Calculated properties

formula; space group; case; functional; vacuum work function [eV]
Nb2Ti2SrO6; P4/mmm; (101) slab; r2SCAN; 3.21
InNb8; I4/mmm; (301) slab; r2SCAN; 4.47